First-principles data

TiBr$_{2}$Cl$_{2}$ (C2, No. 5) by r2SCAN+D3(BJ) → average volume per atom 27 Å³ per atom
HfZr$_{3}$CN$_{3}$ (Pmmm, No. 47), neutral N on the C site (N$_{C}$), 32-site supercell by GGA-PBE → electronic DOS in a window of about ±0.4 eV centered on the Fermi energy 0.306 states/eV per atom